Formula  Symmetry  Functional  Remark  Result
β-Ga2O3/β-Al0.5In0.25Ga1.25O3 heterostructure on a (010) β-Al0.5In0.25Ga1.25O3 substrate  -  a dielectric-dependent hybrid + SOC  this method failed a lab check: barrier for holes  hole barrier from the first layer into the second -0.0924 eV
Pmc21 AlGaN2(010) [wurtzite (10-10)] on R-3c TeO3(01-12), fit 2  -  r²SCAN+rVV10  -  work of separation 1.78 J/m²; shortest distance across 1.81 Å; interface dipole -3.32 eV
cubic TiN(100) on a cubic ScAl3(111) substrate, coincidence cell 3  -  r²SCAN+rVV10  -  work of separation 1.57 J/m²; shortest distance across 2.11 Å; contact potential -1.53 eV
hexagonal ScB2(11-20) on a 4H SiC(11-20) substrate  -  r²SCAN+rVV10  -  shortest distance across 1.68 Å; interface dipole -0.950 eV
TiC on GaP(100)  -  r²SCAN  -  interface energy 0.419 J/m²
F-43m CdTe(110) on P6322 BaAl2O4(0001)  -  r²SCAN+rVV10  -  work of separation 0.574 J/m²; shortest distance across 2.34 Å; interface dipole 0.671 eV
orthorhombic SrZnO2  #62  r²SCAN  -  magnetic moment 0.00 μB/atom
MoTe2 on MoS2  -  HSE06 with r²SCAN's spin-orbit shift  -  calculated lower sheet's gap 2.07 eV; calculated upper sheet's gap 1.37 eV
MoO3/SnS2 heterobilayer  -  HSE06 with r²SCAN's spin-orbit shift  -  calculated lower sheet's gap 2.46 eV; calculated upper sheet's gap 3.04 eV
tetragonal BeZn2P2  #141  an optimally tuned hybrid (PBE-based, with a spin-orbit correction)  -  calculated excess of the least direct gap over the band gap, by the optimally tuned hybrid 0.00 eV
hexagonal YSi2(10-10)/tetragonal BiOF(001) stack  -  r²SCAN+rVV10 with HSE06 band edges  this method failed a lab check: a barrier's change between two metals on one substrate  electron barrier 0.461 eV; hole barrier 3.74 eV
Ti5Si3 on AlGaAs2(110)  -  r²SCAN  -  interface energy 0.859 J/m²
tetragonal Zr2Ta2NbAl15  #123  PBEsol  -  shear modulus 94 GPa; Young's modulus 226 GPa
hexagonal GaN(10-10) on monoclinic GdNbO4(110)  -  r²SCAN+rVV10 with HSE06 band edges  4f levels left out  valence offset (film less substrate) 1.53 eV; conduction offset (film less substrate) -0.457 eV
cubic SrF2(110) on a tetragonal BaSrTi2O6(100) [perovskite (110)] substrate  -  r²SCAN+rVV10  -  work of separation 0.760 J/m²; shortest distance across 2.42 Å; interface dipole -1.42 eV
orthorhombic MgZnIn2N2S2  #29  an optimally tuned hybrid (PBE-based)  -  tuned share of exact exchange at short range 34.5 %; spread of the Wannier function that it's tuned on 1.87 Å²
cubic Cu(100) on a cubic YZn(100) substrate, coincidence cell 3  -  r²SCAN+rVV10  -  work of separation 3.43 J/m²; shortest distance across 2.42 Å; contact potential 0.288 eV
film of Ir(001) on CaTiO3(100) (orthorhombic perovskite structure)  -  r²SCAN+rVV10 with HSE06 band edges  -  electron barrier 0.485 eV
rhombohedral Ni3C(01-12) on a tetragonal SnO2(100) substrate  -  r²SCAN+rVV10  -  shortest distance across 1.88 Å; interface dipole -1.75 eV
W(100) (Pm-3n) on a hexagonal AlN(10-10) substrate  -  r²SCAN+rVV10  -  shortest distance across 2.08 Å; interface dipole 1.36 eV
cubic CdTe(110) on a cubic BaSe(100) substrate, coincidence cell 2  -  r²SCAN+rVV10  -  work of separation 0.293 J/m²; shortest distance across 2.72 Å; interface dipole 0.915 eV
rhombohedral MgB9N(0001) on hexagonal WS2(0001)  -  r²SCAN+rVV10 with HSE06 band edges  -  valence offset (film less substrate) 0.0368 eV; conduction offset (film less substrate) 0.886 eV
tetragonal TiAl(110) on a tetragonal MgSb2O6(100) substrate  -  r²SCAN+rVV10  this method failed a lab check: work of separation  work of separation 3.69 J/m²
cubic K2SnCl6(100) on tetragonal K2PdCl4(001)  -  r²SCAN+rVV10 with HSE06 band edges  -  valence offset (film less substrate) -1.09 eV; conduction offset (film less substrate) -0.446 eV
cubic MgS(100) on an orthorhombic ZnAs(001) substrate, coincidence cell 2  -  r²SCAN+rVV10  -  work of separation 0.496 J/m²; shortest distance across 2.50 Å; interface dipole -1.22 eV
tetragonal BPO4(100) on SiC(100) (F-43m)  -  r²SCAN+rVV10 with HSE06 band edges  -  valence offset (film less substrate) -3.80 eV; conduction offset (film less substrate) 3.61 eV
hexagonal Hf6CoGe2  #189  r²SCAN  -  magnetic moment 0.00 μB/atom
Ga0.8125In0.1875Sb/In0.25Al0.75As0.1875Sb0.8125 heterostructure on a (001) GaSb substrate  -  HSE06 + SOC  -  electron barrier from the first layer into the second 0.549 eV; hole barrier from the first layer into the second 0.441 eV; calculated first layer's gap 0.425 eV; calculated second layer's gap 1.42 eV
cubic ScPt3(111) on a rhombohedral Al2O3(0001) substrate  -  r²SCAN+rVV10  this method failed a lab check: work of separation  work of separation 1.73 J/m²
cubic GaSb(100) on hexagonal SrCuAs(10-10)  -  r²SCAN+rVV10 with HSE06 band edges  -  valence offset (film less substrate) -0.0646 eV; conduction offset (film less substrate) 0.0253 eV
trigonal BaMg2As2(10-11) on a trigonal SrMg2As2(10-11) substrate  -  r²SCAN+rVV10  -  work of separation 1.26 J/m²; shortest distance across 2.68 Å; interface dipole -0.348 eV
hexagonal Ti(10-11) on a tetragonal ZnSiAs2(100) substrate  -  r²SCAN+rVV10  this method failed a lab check: work of separation  work of separation 2.82 J/m²